Simulation summary

crystal, symmetry, theory, formation energy [eV/atom], measured
NiCo2Te4, C2/m, DFT-r2SCAN, -0.1, -
SrPt2Au3, P6/mmm, DFT-r2SCAN, -0.5, -
TlBi3V2O10, P1, DFT-r2SCAN, -1.9, -
La3Ni, P21/m, DFT-r2SCAN, -0.1, La3Ni (Pnma): formation enthalpy -52.1 kJ/mol
ScMg4Ag, P4/mmm, DFT-r2SCAN, -0.1, -
Y2Au3Ga2, C2/m, DFT-r2SCAN, -0.8, -
C17H15NO2, P-1, r²SCAN+rVV10, -0.1, -
V(SeO3)2, P21/c, r²SCAN+U, -1.4, -
Sc3Ir4P4, Immm, DFT-r2SCAN, -1.1, -
CrTh2N3, Immm, DFT-r2SCAN, -1.6, -
C11H9ClN2, P-1, r²SCAN+rVV10, 0.0, -
Ti6Ni5Ru, C2/m, DFT-r2SCAN, -0.4, -
GdRhAsO, P4/nmm, DFT-r2SCAN, -2.1, -
LaAuAl4Ge2, R-3m, DFT-r2SCAN, -0.5, -
Pd3Pt5, P4/mmm, DFT-r2SCAN, 0.0, -
Pt3Ga7, Im-3m, DFT-r2SCAN, -0.6, -
Sc6Ag2CO, Fm-3m, DFT-r2SCAN, -1.0, -
Ni2Zn5, P4/mbm, DFT-r2SCAN, -0.2, -
Am2Ta2O7, Fd-3m, DFT-r2SCAN, -3.1, -
Ni7Pt5, P2, DFT-r2SCAN, -0.1, -
Bi2CoSbO8, Cmmm, r²SCAN+U, -1.3, -
Ba2UMg2As4, C2/m, r²SCAN+rVV10, -1.2, -
Au13Al2, P-1, DFT-r2SCAN, -0.1, -
LaSbP2, Cm, DFT-r2SCAN, -0.9, -
EuGd4N5, I4/mmm, DFT-r2SCAN, -1.6, -
LaNiHf2N4, Cmcm, DFT-r2SCAN, -1.5, -
Y2H2IBr3, P3m1, r²SCAN+rVV10, -1.7, -
Ba2ScZrS6, P21/c, r²SCAN+rVV10, -2.1, -
TlSr2YCl8, P2/m, r²SCAN+rVV10, -2.5, -
Mg3NbPd12, P4/mmm, DFT-r2SCAN, -0.5, -
C14H8CuN6O2, P-1, r²SCAN+rVV10, 0.1, -
BaAu2AlSn, P4/nmm, DFT-r2SCAN, -0.7, -